Calculated properties

When MeSH adsorbed on dried amorphous SiO2, with strained, exposed Si and 1.4 free OH per nm² (coverage 0.69 per nm², intact) is calculated with r²SCAN+rVV10 (remark: one small patch, and a learned potential made the glass; the surface is metastable, as it has a lower form), the surface deformation energy is 0.75 eV, the deformation energy of the adsorbate is 0.01 eV, the ΔE$_{int}$ of the deformed adsorbate and slab is -1.74 eV, the E$_c$^nl contribution to E$_{ads}$ is -0.20 eV, the change in zero-point energy upon adsorption is 0.08 eV and the maximum harmonic frequency of the adsorbate is 3171 1/cm.